DFT results

Pd13Sb2 [P-1, no. 2]; r2SCAN meta-GGA; resistivity–mean free path product along the worst axis 20.3 ×10⁻¹⁶ Ω m²
Mn5Ni8Sn3 [R-3m]; r2SCAN meta-GGA; resistivity–mean free path product along the worst axis 14.2 ×10⁻¹⁶ Ω m²; transport spin polarization 75 %
MoTi2Hf [P4/mmm, no. 123]; r2SCAN meta-GGA; resistivity–mean free path product along the worst axis 11.9 ×10⁻¹⁶ Ω m²
Y2Ni3ZnSi4 [P-4m2]; r2SCAN meta-GGA; resistivity–mean free path product along the worst axis 32.0 ×10⁻¹⁶ Ω m²
Ru4VZr5 [P4/mmm, no. 123]; r2SCAN meta-GGA; resistivity–mean free path product along the worst axis 34.8 ×10⁻¹⁶ Ω m²
Ga3Au4Ba2Sb [P-4m2, no. 115]; r2SCAN meta-GGA; resistivity–mean free path product along the worst axis 50.1 ×10⁻¹⁶ Ω m²
Al3AuY [I4mm, no. 107]; r2SCAN meta-GGA; resistivity–mean free path product along the worst axis 26.2 ×10⁻¹⁶ Ω m²
Nb2TiTe4 [C2/m, no. 12]; r2SCAN meta-GGA; resistivity–mean free path product along the worst axis 72.9 ×10⁻¹⁶ Ω m²; transport spin polarization 27 %
ordered La4Sb1.5P1.5 [C2, no. 5]; r²SCAN+rVV10; resistivity–mean free path product along the worst axis 51.0 ×10⁻¹⁶ Ω m²; transport spin polarization -12 %
La3Rh2PtIn3 [P-62m]; r2SCAN meta-GGA; resistivity–mean free path product along the worst axis 35.9 ×10⁻¹⁶ Ω m²
Bi3Ni4La4Sb5 [P-4m2, no. 115]; r²SCAN+rVV10; resistivity–mean free path product along the worst axis 58.0 ×10⁻¹⁶ Ω m²
Zn9Cu3Zr2 [Cmcm, no. 63]; r2SCAN meta-GGA; resistivity–mean free path product along the worst axis 23.5 ×10⁻¹⁶ Ω m²
Na4Yb2SiP4 [Cc]; r2SCAN meta-GGA; resistivity–mean free path product along the worst axis 405 ×10⁻¹⁶ Ω m²
La2C2Se [C2/c, no. 15]; r2SCAN meta-GGA; resistivity–mean free path product along the worst axis 178 ×10⁻¹⁶ Ω m²
TaTi3C2As2 [P3m1, no. 156]; r2SCAN meta-GGA; resistivity–mean free path product along the worst axis 20.4 ×10⁻¹⁶ Ω m²
Ni12FeSb3 [P4/mmm, no. 123]; r2SCAN meta-GGA; resistivity–mean free path product along the worst axis 18.2 ×10⁻¹⁶ Ω m²; transport spin polarization 47 %